## reaction Al(hfac)Cl2* → Al(hfac)Cl* + Cl* on Al/Cu-terminated η2-CuAl(001) (axes b < c < a), hfac: hexafluoroacetylacetonate
RPBE//rev-vdW-DF2 results
remark: this method puts whole depositions too far uphill
reaction energy at infinite separation of the adsorbed species: -0.43 eV

## ordered Hf0.5Zr0.5O2 (Pc), Ta_{Hf}-H_{i}, polar orthorhombic phase, Hf and Zr in alternate (001) planes, charge -1, spin 1/2, about C1 symmetry, nucleus: Zr with 7 O at 2.03 to 2.27 Å, 3.42 Å from the atom with the most spin
DD-PBE0 on HSE06 geometries results
remark: not checked against measurements
e²qQ/h (⁹¹Zr): 26.6 MHz

## interstitial O2 molecule in amorphous In-Ga-Zn oxide (In:Ga:Zn = 1:2:1)
HSE06 results
remark: a learned potential made the glass; not checked against measurements; it may sooner change its charge at most sites; a lower hop is often missed; one hop doesn't show how mobile it is; the sites that gave a value needn't be typical
scatter (one standard deviation) among sites beside voids of the barrier for the easiest single jump of O2 to another position in charge state 0: 1.02 eV

## monoclinic HfO2, Nb_{Hf}-F_{i}, charge -2, spin 1, about C1 symmetry, nucleus: Hf with 7 O at 2.03 to 2.35 Å and 1 F at 2.27 Å, 3.38 Å from the atom with the most spin
PBEsol on HSE06 geometries results
net unpaired spin inside the atomic Voronoi polyhedron: 0.011 electrons

## the reaction MoO2(acac)2* + H* → MoO2(acac)* + Hacac* on Mo(111), Hacac: acetylacetone (enol), acac: acetylacetonate
harmonic transition-state theory on optB88-vdW//rev-vdW-DF2 results
remark: the same calculation in rev-vdW-DF2 missed its lab check on barriers; probably too high; only an estimate, as no saddle converged
log10(k_f/s⁻¹) at 200 °C, per site at unit coverages: 3.7
log10(k_f/s⁻¹) at 300 °C, per site at unit coverages: 5.7
log10(k_f/s⁻¹) at 400 °C, per site at unit coverages: 7.2
log10 of the reverse rate coefficient in s⁻¹ per surface site at 300 °C, for unit coverages of the reacting species: 6.8

## α-cristobalite SiO2(101) with 4.9 single silanols per nm², band of the O-H stretch of weakly hydrogen-bonded OH bonded to Si (the lower in wavenumber of 2 such; one mode per cell) at the reacting site after the step O-MoOCl3* + H → O-MoOCl2* + HCl (earlier: MoOCl4 binds at O-H and loses Cl as HCl), 1.6 nm² cell
rev-vdW-DF2 results
remark: the product may have lower forms
average length of the stretching bonds: 0.980 Å

## 8-formula-unit SrTiO3 perovskite supercell with 2 Pb substituted for Sr, one stress-free SQS supercell, Pm symmetry, a_pc ≤ b_pc ≤ c_pc
LDA results
remark: not checked against measurements
a: 3.850 Å
b: 3.864 Å
unit-cell dimension c: 3.884 Å
V/f.u.: 57.78 Å³
average cation–anion–cation bond angle between linked octahedra: 170.3 °
max. cell-angle deviation from 90°: 0.1 °

## MgAl2O4 (magnesium aluminum oxide) (Fd-3m), (111) facet, spinel structure, 18.7 Å slab, relaxed in the 1×1 cell, a corrugated cut whose sides interlock by 0.65 Å, with Mg outermost on one side and O on the other, on the side cut with O outermost, for the O atom 2.04 Å below the outermost atom
r2SCAN results
remark: may depend on the slab's thickness
outward relaxation relative to the bulk-terminated position: 0.19 Å
in-plane displacement from the bulk position: 0.08 Å
net Bader charge: -1.68 e
shortest oxygen-aluminum distance: 1.84 Å
on-site magnetic moment m: 0.00 Bohr magnetons